First-principles data

compound  system  theory  remark  result
the gas-phase dissociation AlMe(OH)2 → Al(OH)2 + CH3  -  r²SCAN-D4//ωB97X-D3(BJ)  not checked against measurements  dissociation energy at 0 K 3.29 eV
diamond cubic Si  Sn-N pair (Sn_Si–N_Si), charge -1, atom: Sn with 3 Si at 2.55 to 2.56 Å and 1 N at 2.98 Å, part of the defect  PBEsol ΔSCF on r²SCAN geometries  such values missed their lab check, which had only other elements; one k-point can split like atoms by about 0.3 eV  Sn 3d BE shift referenced to the tin-on-silicon defect with charge 0 -0.86 eV
the aqueous cleavage of the Si-O bond of Si(OH)2-O in the ring Si(OH)2O(SiH2O) (a cluster model of strained SiO2) by water (helped by H3PO4)  3 further explicit waters, etchant at 1 mol/L, associative path  r²SCAN-D4/SMD//B3LYP-D4  this method missed its lab check  ΔG‡ at 25 °C (maximum rise in G from the reactants or any prior minimum) 32.5 kJ/mol; log10 of the per-bond transition state theory rate in s⁻¹ at 25 °C in 1 M etchant 7.1
yttrium–scandium co-doped tetragonal ZrO2 (P42/nmc), on 3.12% and 3.12% of cation sites respectively, with 1.56% of O sites vacant as compensation  fully relaxed, single Zr30YScO63 SQS  hybrid DFT (HSE06)  not checked against measurements  mean electronic dielectric constant 4.68
periclase (MgO)  Ni substituting for Mg (Ni_Mg), net charge +2 e  DFT (PBEsol)  -  isotropic on-site force constant of Ni 28.8 eV/Å²
bcc Ca  r2SCAN-optimized geometry  DFT (r2SCAN)  the lattice has imaginary phonons at 295 K in one or more functionals  ρλ at constant λ 11.0 ×10⁻¹⁶ Ω m²
Au single atom + V_S(top) + V_S(bottom), nearest pair, in free-standing 1T-SnS2 monolayer  -  rev-vdW-DF2 on r²SCAN+rVV10 geometries  the same calculation in r2SCAN+rVV10 missed its lab check  E_ads at the most favorable site, referenced to the isolated atom, positive for binding 2.67 eV; ΔE_TS for atom permeation, referenced to the gas-phase atom -1.67 eV; energy at the global minimum site vs. adatom on the pristine sheet -0.87 eV; energy at the through-sheet saddle point with respect to an adatom on the defect-free sheet 0.13 eV
hydroxylated monoclinic ZrO2(-111) facet bearing 4.5 bridging OH groups per square nanometer  tricarbonyl(2,3-dimethylbutadiene)ruthenium adsorbed, 10 Pa gas pressure, 1.33 nm² cell  transition-state theory on HSE06-D3(BJ)//r²SCAN+rVV10  not checked against measurements  log10(equilibrium coverage) of the molecularly adsorbed species at 250 °C, as a fraction of sites and with reactions neglected -4.1